Computed values

- BaMgPdGa (#160): r²SCAN plasma energy 4.35 eV, √⟨v_F²⟩ 5.25 ×10⁵ m/s, figure of merit ρ_0λ 15.3 ×10⁻¹⁶ Ω m², minimum plasma frequency 2.11 eV, largest principal value of ω_p 5.11 eV, electrical resistivity times electron mean free path (ρ·λ) for transport along the best axis 11.7 ×10⁻¹⁶ Ω m²
- Cu7AgAu4 (C2/m): r²SCAN number of electrons in occupied 3d states per Cu atom 9.8, band center ε_3d − E_F of occupied Cu states -2.66 eV, number of electrons in occupied 4d states per Ag atom 9.9, band center ε_4d − E_F of occupied Ag states -4.89 eV, number of electrons in occupied 5d states per Au atom 9.8, band center ε_5d − E_F of occupied Au states -4.76 eV
- Mn2ZrNbO8 (#65): r2SCAN+U L* value 56, a* -7, b* 3, CIELAB chroma C* 8
- BaZnSnS4 (Fdd2): r2SCAN+rVV10 number of electrons in occupied 5p states per Ba atom 6.0, normalized first moment of the occupied Ba 5p projected density of states about the VBM -11.57 eV, number of electrons in occupied 3d states per Zn atom 10, normalized first moment of the occupied Zn 3d projected density of states about the VBM -5.66 eV, number of electrons in occupied 5s states per Sn atom 1.2, normalized first moment of the occupied Sn 5s projected density of states about the VBM -8.00 eV